DFT results

Within PBE+D3, Pb₃Ge₈C (Pm) is found to have a cell volume per atom of 25.5 A^3/atom. V₂ReRu (Fm3̄m) was studied in vdW-DF-C09, where its cell volume per atom equals 13.5 A^3/atom.